Cu (Fm-3m), (110) surface, 11.3 Å film / PBEsol / electron work function 4.50 eV; vs experiment: work function 4.7 eV (fcc, (110) face)
(100) Al6 Cu1 Ru2 surface (C2/m, monoclinic), film thickness 12.5 Å / WC / electron work function 3.76 eV
ordered Sn0.75Ge0.25Te0.5S0.5Se, two-dimensional (2D) nanosheet / LDA (remark: doubtful) / electron work function 5.30 eV
Se1 Te1 Ti1 (P3m1, trigonal), two-dimensional (2D) nanosheet, 2 ML / rev-vdW-DF2 (remark: doubtful) / electron work function 4.97 eV